Computed values

triply charged cation [Cu(NH$_3$)(H$_2$O)$_5$]³⁺ in water, six-coordinate octahedral, total spin 1; B3LYP-D4/C-PCM with no outer waters; Cu-NH3 coordination bond length 2.031 Å; shortest Cu–OH2 bond length 2.002 Å; longest Cu–O(H2O) bond 2.046 Å